DFT results

crystal & symmetry & case & functional & WF [eV] \\
\hline
Au4Ag3Sn2 & C2/m & (001) surface, slab thickness = 17.1 Å & r²SCAN & 4.26 \\